{"compound": "KMnCl3·2H2O", "space_group": "P-1", "method": "r2SCAN+U", "number of electrons in occupied 1s states per H atom": 0.4, "DOS-weighted average of E − E_VBM over occupied H 1s states [eV]": -7.88, "number of electrons in occupied 3p states per Cl atom": 5.7, "DOS-weighted average of E − E_VBM over occupied Cl 3p states [eV]": -2.05}
{"compound": "Br11 Hg5 K1", "space_group": "C2/m", "method": "r2SCAN+rVV10", "number of electrons in occupied 3p states per K atom": 6.0, "DOS-weighted average of E − E_VBM over occupied K 3p states [eV]": -12.33, "number of electrons in occupied 5d states per Hg atom": 9.9, "DOS-weighted average of E − E_VBM over occupied Hg 5d states [eV]": -5.65, "number of electrons in occupied 4p states per Br atom": 5.5, "DOS-weighted average of E − E_VBM over occupied Br 4p states [eV]": -1.45}
{"compound": "Ba3 Ir1 Li1 O9 Ru1", "space_group": "P6₃mc", "method": "DFT (r2SCAN)", "number of electrons in occupied 5p states per Ba atom": 5.9, "DOS-weighted average of E − E_VBM over occupied Ba 5p states [eV]": -11.43, "number of electrons in occupied 4d states per Ru atom": 5.6, "DOS-weighted average of E − E_VBM over occupied Ru 4d states [eV]": -4.27, "number of electrons in occupied 5d states per Ir atom": 6.1, "DOS-weighted average of E − E_VBM over occupied Ir 5d states [eV]": -5.15}
{"compound": "Ca6IrZn", "space_group": "Amm2", "method": "DFT (r2SCAN)", "number of electrons in occupied 5d states per Ir atom": 8.9, "centroid of the occupied Ir 5d PDOS (EF = 0) [eV]": -2.01, "number of electrons in occupied 3d states per Zn atom": 10, "centroid of the occupied Zn 3d PDOS (EF = 0) [eV]": -7.33}